Calculated properties

## Mn substituting for Al at the metastable form of the coincidence interface of RuAl(110) with O-terminated α-quartz SiO2(0001), most stable site, one solute atom per 1.26 nm², matched at 10:6 surface cells, rotated by 0°, SiO2 strained by 1.1% and -1%
r2SCAN meta-GGA results
remark: an idealized interface, with no sites tried inside the SiO2; the partner has distorted; the clean interface may be only metastable; the host has moments that may be an artifact; the interface was relaxed in a higher electronic state
nearest Ru neighbor distance of the Mn solute: 2.53 Å
nearest Al neighbor distance of the Mn solute: 2.91 Å
Bader charge on the Mn solute atom: 0.75 e
μ_Hirshfeld(Mn solute): 3.42 Bohr magnetons
Voronoi volume of the Mn solute: 14.7 Å3